Calculated properties

According to r2SCAN+rVV10, Fm3̄m Ca (111) on Fm3̄m Pb (111), coincidence cell 2 has a work of separation of 1.30 J/m^2, a minimum interfacial distance of 3.13 Å and a contact potential of -0.598 eV.
At the DFT-r2SCAN level, Cr₃Si on top of BeTe (110) shows an interfacial energy σ of 2.35 J/m^2.